WOBr4 (space group I4), -2.25% biaxial strain in the (001) plane by r2SCAN+rVV10 -> lattice strain Δd/d0 of the (001) planes 0.668 %
Pt4CoCuAl6 (space group I4/mmm), -1% biaxial strain in the (001) plane by r²SCAN -> lattice strain Δd/d0 of the (001) planes 1.573 %
scheelite-type potassium tetraoxotechnetate(VII), -1.6% equibiaxial strain in (001) by GGA-PBEsol -> lattice strain Δd/d0 of the (001) planes 1.447 %
MnFePtNi₉ (space group P4mm, no. 99), -2.4% equibiaxial strain in (001) by GGA-PBEsol -> lattice strain Δd/d0 of the (001) planes 2.741 %